HSE06 gives a neutral H interstitial defect in Sc$_4$CSb$_2$ (I4/mmm) (35 atoms/cell) a density of states within about 0.4 eV of the Fermi level of 0.592 states/eV per atom.
PBEsol gives a neutral Co-on-V antisite (next to 8 Co and 4 V) in V3Co5 (Cmmm) (32-atom cell) a density of states within about 0.4 eV of the Fermi level of 1.106 states/eV per atom, a spin polarisation near the Fermi level of 0.35 % and a largest spin moment on one atom of 0.059 μB.
r2SCAN predicts that ZnPd$_2$Mg$_6$ (P-3m1) has a density of states within about 0.4 eV of the Fermi level of 0.282 states/eV per atom.
rev-vdW-DF2 gives PtRhMo$_2$ (P4/mmm) a density of states within about 0.4 eV of the Fermi level of 0.763 states/eV per atom.
PBEsol predicts that a neutral Cu interstitial in Eu2O2S (P-3m1) (30-atom cell) has a density of states within about 0.4 eV of the Fermi level of 1.995 states/eV per atom, a spin polarisation near the Fermi level of 99.63 %, a net spin moment of the cell of 73 μB and a largest spin moment on one atom of 6.142 μB.
r2SCAN+SOC gives a neutral vacancy on the Pt sublattice (site 3 of 3) in Zn$_6$AgPt$_5$ (Cmmm) (36 atoms/cell) a density of states within about 0.4 eV of the Fermi level of 0.224 states/eV per atom.
PBEsol predicts that an Ag-for-Rh substitution in GaRh$_2$V (I4/mmm) (sublattice concentration 1/16) has a density of states within about 0.4 eV of the Fermi level of 0.847 states/eV per atom, a spin polarisation near the Fermi level of 24.26 % and a largest spin moment on one atom of 0.359 μB.
WC gives WNb$_2$Si$_6$ (C222) a density of states within about 0.4 eV of the Fermi level of 0.305 states/eV per atom.
r2SCAN gives a Mo-for-Ni substitution in In$_3$Ni$_2$ (P-3m1) (sublattice concentration 1/12) a density of states within about 0.4 eV of the Fermi level of 0.427 states/eV per atom.
HSE06 gives Mn substituting for Ag (3-fold site) in Ag5Bi2O6 (P-31m) (1 in 15) a density of states within about 0.4 eV of the Fermi level of 0.002 states/eV per atom, a net spin moment of the cell of 3 μB and a largest spin moment on one atom of 2.485 μB.
HSEsol gives AlCo$_2$Mn (P4/mmm) a density of states within about 0.4 eV of the Fermi level of 0.550 states/eV per atom, a spin polarisation near the Fermi level of -33.61 % and a largest spin moment on one atom of 3.548 μB.
r2SCAN gives an Os-for-Fe substitution in FeNb$_5$ (P4/mmm) (sublattice concentration 1/4) a density of states within about 0.4 eV of the Fermi level of 0.970 states/eV per atom, a spin polarisation near the Fermi level of 5.59 %, a net spin moment of the cell of 1.661 μB and a largest spin moment on one atom of 2.179 μB.
r2SCAN predicts that FeNb$_2$B$_2$ (P4/mbm) has a density of states within about 0.4 eV of the Fermi level of 0.353 states/eV per atom, a spin polarisation near the Fermi level of 6.54 % and a largest spin moment on one atom of 2.333 μB.
r2SCAN+rVV10 predicts that Pd$_4$ScCa$_2$Ge$_3$ (P-4m2) has a density of states within about 0.4 eV of the Fermi level of 0.543 states/eV per atom.
PBEsol predicts that Sn$_4$AlAg$_3$Sr$_2$ (P-4m2) has a density of states within about 0.4 eV of the Fermi level of 0.278 states/eV per atom.
HSE06 predicts that N substituting for O in Sc3ZnO (P63/m) (1 in 6) has a density of states within about 0.4 eV of the Fermi level of 0.616 states/eV per atom.